Task: estimate the PBEsol+U result for Br2Fe [P-3m1] (remark: of the electrons alone, at long wavelengths, on the crystal relaxed again in that).
Answer: optical anisotropy Δn 0.297

Q: What does DFT (r2SCAN) give for Ca2MgO7Si2 [P-421m] (remark: of the electrons alone, at long wavelengths)?
A: The optical anisotropy Δn is 0.00887.
In the lab, it shows a size of the birefringence of 0.006 (åkermanite).

Task: estimate the DFT (r2SCAN) result for cassiterite (O2Sn) (remark: of the electrons alone, at long wavelengths).
Answer: optical anisotropy Δn 0.0863
In experiments on it, the size of the birefringence is 0.098 (cassiterite, at 589 nm).

Task: estimate the DFT (r2SCAN) result for Ba2Ge2O8Ti [Cmm2] (remark: of the electrons alone, at long wavelengths).
Answer: optical anisotropy Δn 0.0335

Q: What does DFT (r2SCAN) give for chrysoberyl (Al2BeO4) (remark: of the electrons alone, at long wavelengths)?
A: The optical anisotropy Δn is 0.00702.
When Al2BeO4 (Pnma) is measured, the size of the birefringence is 0.009 (chrysoberyl, single crystal, natural gem).